compound	space group	method	remark	result
La2NiPd4Sb3	P-4m2, no. 115	r2SCAN meta-GGA	-	Ni spin moment magnitude (with SOC) 0.75 Bohr magnetons
SmRh6Ge4	P-6m2, no. 187	r2SCAN meta-GGA	metallic, and in good metals electrons carry most of the heat	B/G 2.33; longitudinal speed of sound 5.46 km s⁻¹; vt 2.85 km s⁻¹; mean sound velocity vm 3.19 km s⁻¹; Debye temperature TD 381 K; minimum lattice thermal conductivity κ_min 1.0 W/m-K
Y4RuBi	C2/c, no. 15	r2SCAN meta-GGA	-	density of states at the Fermi energy including spin-orbit interaction 0.78 per eV per atom
Ba3IrAu	P2_1/m, no. 11	r2SCAN meta-GGA	-	calculated E_gap with SO coupling 0.00 eV
C5H6ClNO5	P-1	r²SCAN+rVV10	-	average Bader charge of C 0.34 e; average Bader charge of H 0.29 e; average Bader charge of O -1.08 e; average Bader charge of N -1.34 e; average Bader charge of Cl 3.32 e
BaAgSbSe3	P2_1/m, no. 11	r²SCAN+rVV10	-	elastic constant C11 43.0 GPa; elastic constant C12 31.4 GPa; elastic constant C13 30.9 GPa; elastic constant C22 72.1 GPa; elastic constant C23 27.1 GPa; elastic constant C33 76.5 GPa
ScAu2Zn3	P6/mmm	r2SCAN meta-GGA	-	450 nm reflectance 48 %; 550 nm reflectance 48 %; 633 nm reflectance 49 %; 650 nm reflectance 52 %
Ca8LaPt6	R-3, no. 148	r2SCAN meta-GGA	-	average Bader charge of Ca 1.32 e; average Bader charge of La 1.42 e; average Bader charge of Pt -2.00 e